Calculated properties

cubic SrPd2(110)/cubic CeO2(110) by r2SCAN+rVV10 -> minimum distance across the interface d_min 2.23 Å, dipole-induced potential shift at the interface 0.21 eV
P6/mmm LaZn5(10-10) on I4/mmm XeF2(101) by r2SCAN+rVV10 -> minimum distance across the interface d_min 1.94 Å
I41/amd Sn(110) on P21/m Bi2In4S9(001) by r2SCAN+rVV10 -> minimum distance across the interface d_min 2.62 Å, dipole-induced potential shift at the interface -0.30 eV
cubic ZrC(100)/trigonal La2O3(0001) by r2SCAN+rVV10 -> minimum distance across the interface d_min 2.13 Å, dipole-induced potential shift at the interface 1.09 eV